substitutional F on the O site in amorphous In-Zn-O (In:Zn = 5:1), at an O site originally bonded to In at 2.08 Å, In at 2.17 Å, In at 2.28 Å, In at 2.29 Å by HSE06 (relaxed in HSE06) (remark: a learned potential made the glass; not checked against measurements; one site in one model) => reaction energy of filling the O vacancy (negative if favourable) (from ½F2, charge +2 when empty and +1 when filled, Fermi level at the conduction band minimum) -2.93 eV
solid Al(thf)Br3, molecular crystal, space group P21, an ordered model of a disordered crystal by r2SCAN-D4//rev-vdW-DF2 (remark: the same calculation in rev-vdW-DF2 missed its lab check on differences between like compounds) => static sublimation energy (no vibrations) 95.2 kJ/mol, sublimation enthalpy at 298 K 91.2 kJ/mol, D4 dispersion part of the static sublimation energy 43.0 kJ/mol
a 5-atom Ir cluster on Cu(111), lowest flat-lying form by r2SCAN+rVV10 (remark: the program warned about an electronic state) => shortest Ir-Ir distance within the cluster 2.39 Å, shortest distance to a surface Cu atom 2.49 Å, net Bader charge on the cluster -0.99 e, net Hirshfeld spin moment on the cluster 4.0 μB, adhesion energy against the free cluster frozen in this shape (positive if bound) 11.61 eV
an O vacancy near the interface of nitrided SiO2 on Si(001), 5.0 Å into the amorphous SiO2 from interface 1, total charge 0, reaction: Si-Si + H2 → Si-H + H-Si by r2SCAN+rVV10 (remark: one path at one site in one model; not checked against measurements) => energy of the initial state relative to the neutral site alone and H2 in the gas -0.12 eV, energy of the transition state relative to the neutral site alone and H2 in the gas 2.23 eV, energy of the final state relative to the neutral site alone and H2 in the gas 0.05 eV
4H-SiC, C-site B, 4H polytype, quasi-cubic (k) C site, neutral, 1 unpaired electron, 1e20 defects/cm³ by HSE06 (partly with r2SCAN force constants) + T-matrix and Boltzmann transport (remark: the same calculation in r2SCAN missed its lab check; leaves out scattering by the defect's spin or reorientation; rough, as its electronic state depends on the k-points; the force constants are rough) => mean phonon-defect scattering rate (2 THz) 1.5 ns⁻¹, mean phonon-defect scattering rate (3 THz) 10 ns⁻¹, mean phonon-defect scattering rate (4 THz) 50 ns⁻¹, mean phonon-defect scattering rate (6 THz) 170 ns⁻¹, mean phonon-defect scattering rate (8 THz) 110 ns⁻¹, mean phonon-defect scattering rate (12 THz) 79 ns⁻¹
gaseous Se(SiH3)Cl⁺, doublet, cation of: chloro(silyl)selenium by ωB97X-D3(BJ) => Hirshfeld charge on the Se atom 0.46 e, Hirshfeld charge on the silyl ligand 0.38 e, Hirshfeld charge on the Cl atom 0.17 e, Hirshfeld spin population on the Se atom 0.75, Hirshfeld spin population on the silyl ligand 0.05, Hirshfeld spin population on the Cl atom 0.20
α-quartz SiO₂ (P3₂21), interstitial F atom complexed with an interstitial F atom, charge -1, spin 1/2, about C1 symmetry, nucleus: F with 1 Si at 1.70 Å, part of the defect, 2.46 Å from the atom with the most spin by hybrid DFT (HSE06) (remark: this charge is never the stable one; HSE06, which gave the structure, may spread the hole too far; in a test radical the isotropic part was over 25% off the all-electron value) => principal ¹⁹F hyperfine value (smallest in size) -9.29 MHz, principal ¹⁹F hyperfine value (middle in size) -25.9 MHz, principal ¹⁹F hyperfine value (largest in size) -28.8 MHz, core-polarization part of the isotropic ¹⁹F hyperfine coupling 0.12 MHz
(0001) surface of β-Si₃N₄ bearing 6.0 NH₂ and 6.0 NH per square nanometer, band of the antisymmetric N-H stretch of weakly hydrogen-bonded NH2 bonded to Si (2 modes per cell) at the reacting site before the step N-H* + SiMe3Cl → N-SiMe3* + HCl, 1.5 nm² cell by DFT (PBEsol) (remark: not checked against measurements) => infrared intensity (per cell, field normal to the surface) 15 km/mol
AlMe2Cl adsorbed on fluorinated bixbyite In2O3(111), with 3.4 bridging F per nm², coverage 0.56 per nm², intact by ωB97M-V//r2SCAN+rVV10 (remark: not checked against measurements; at best metastable, as a reacted form is lower in r2SCAN+rVV10) => adsorption energy (against half a free [AlMe2Cl]2 molecule) -1.76 eV
an extra Na atom in organosilicate glass (SiCOH) with CH2 as a quarter of its bridges, mean over cells' lowest sites by DFT (r2SCAN) (remark: not checked against measurements; the glass is a bond-switching model; charge or spin leaves the guest in some cells) => transition level above valence band (+1/0) 4.77 eV
pair of neutral Cr and Zr atoms in vacuum, lowest electronic state found, spin-unrestricted by scalar-relativistic r2SCAN => expectation value of S² (0.6 Å apart) 0.00, expectation value of S² (0.7 Å apart) 0.21, expectation value of S² (0.8 Å apart) 0.07, expectation value of S² (0.9 Å apart) 0.00, expectation value of S² (1 Å apart) 0.00, expectation value of S² (1.1 Å apart) 0.00
intermediate in the aqueous cleavage of the Ga-O bond of Ga(OH)2(H2O)-OZn(OH)(H2O)2 (a cluster model of an oxide of In, Ga, Zn or Sn, such as IGZO or ITO) by HCl, 3 further explicit waters, etchant at 1 mol/L, its parts already together, a path on which the metal first binds the new group; at this point: with the bond whole and a new group other than water on the metal by ωB97M-V/SMD//B3LYP-D4 => Ga-O Wiberg bond order (bond to the leaving group) 0.58, intrinsic atomic orbital charge on the central Ga 1.21 e, intrinsic atomic orbital charge on the leaving O -0.97 e, Ga-Cl Wiberg bond order (new bond) 0.83